Computed values

Within r2SCAN+U, BaNi(PO4)2 (P-3, No. 147) is found to have a phonon cut-off frequency ν_max of 1091 1/cm, a ⟨ω_ph⟩ of 479 1/cm, a T_D derived from the average phonon frequency of 920 K, a largest frequency gap in the phonon band structure of 281 1/cm, a zero-point energy of 89.2 meV atom⁻¹ and a mass-specific isochoric heat capacity at 298 K of 0.510 J/(g K).
Within r2SCAN, hexagonal ZrO (remark: may be too low, without LO-TO splitting) is found to have a phonon cut-off frequency ν_max of 533 1/cm.
Within r2SCAN+U+rVV10, saltonseaite (K3NaMnCl6) (R-3c) is found to have a phonon cut-off frequency ν_max of 258 1/cm, a highest LO phonon frequency at Γ of 258 1/cm, a ⟨ω_ph⟩ of 138 1/cm, a T_D derived from the average phonon frequency of 265 K, a largest frequency gap in the phonon band structure of 0 1/cm and a zero-point energy of 25.7 meV atom⁻¹.
Within r2SCAN, Mg3V2Al18 (Fd-3m, No. 227) is found to have a phonon cut-off frequency ν_max of 423 1/cm, a ⟨ω_ph⟩ of 241 1/cm, a T_D derived from the average phonon frequency of 463 K, a largest frequency gap in the phonon band structure of 14 1/cm, a zero-point energy of 44.9 meV atom⁻¹ and a mass-specific isochoric heat capacity at 298 K of 0.770 J/(g K).
Y2Cu2In (P4/mbm, No. 127) was studied in r2SCAN, where its phonon cut-off frequency ν_max equals 196 1/cm, its ⟨ω_ph⟩ equals 121 1/cm, its T_D derived from the average phonon frequency equals 231 K, its largest frequency gap in the phonon band structure equals 0 1/cm, its zero-point energy equals 22.4 meV atom⁻¹ and its mass-specific isochoric heat capacity at 298 K equals 0.288 J/(g K).
CsCeS2 (R-3m) was studied in r2SCAN+rVV10, where its phonon cut-off frequency ν_max equals 275 1/cm, its highest LO phonon frequency at Γ equals 275 1/cm, its ⟨ω_ph⟩ equals 141 1/cm, its T_D derived from the average phonon frequency equals 271 K, its largest frequency gap in the phonon band structure equals 29 1/cm and its zero-point energy equals 26.3 meV atom⁻¹.
Ba2InTiS5 (Cmc21, No. 36) was studied in r2SCAN+rVV10, where its phonon cut-off frequency ν_max equals 389 1/cm, its highest LO phonon frequency at Γ equals 386 1/cm, its ⟨ω_ph⟩ equals 179 1/cm, its T_D derived from the average phonon frequency equals 344 K, its largest frequency gap in the phonon band structure equals 13 1/cm and its zero-point energy equals 33.4 meV atom⁻¹.
BaRh(BO3)2 (R-3, No. 148) was studied in r2SCAN (remark: may be too low, without LO-TO splitting), where its phonon cut-off frequency ν_max equals 1279 1/cm.
Within r2SCAN+rVV10, BaGaAlSe4 (P4/nbm, No. 125) is found to have a phonon cut-off frequency ν_max of 411 1/cm, a highest LO phonon frequency at Γ of 411 1/cm, a ⟨ω_ph⟩ of 163 1/cm, a T_D derived from the average phonon frequency of 312 K, a largest frequency gap in the phonon band structure of 62 1/cm and a zero-point energy of 30.3 meV atom⁻¹.
TiRuIrGa (F-43m, No. 216) was studied in r2SCAN (remark: may be too low, without LO-TO splitting), where its phonon cut-off frequency ν_max equals 351 1/cm.
Gd5As2O10I (C2/m) was studied in r2SCAN, where its phonon cut-off frequency ν_max equals 790 1/cm, its highest LO phonon frequency at Γ equals 790 1/cm, its ⟨ω_ph⟩ equals 288 1/cm, its T_D derived from the average phonon frequency equals 553 K, its largest frequency gap in the phonon band structure equals 54 1/cm and its zero-point energy equals 53.6 meV atom⁻¹.
Within r2SCAN+rVV10, C8H12FeK2N12 (R-3, No. 148) is found to have a phonon cut-off frequency ν_max of 3644 1/cm, a highest LO phonon frequency at Γ of 3644 1/cm, a ⟨ω_ph⟩ of 977 1/cm, a T_D derived from the average phonon frequency of 1874 K, a largest frequency gap in the phonon band structure of 1220 1/cm and a zero-point energy of 181.7 meV atom⁻¹.